{"formula": "CaAl2O4", "sg": "P2_1/c, monoclinic", "xc": "HSE06, on the structure from r2SCAN", "electronic permittivity in HSE06": 2.72}
{"formula": "Cs2TeO3", "sg": "P-3m1, trigonal", "xc": "DFT-r2SCAN", "magnetic moment [μB/atom]": 0.00}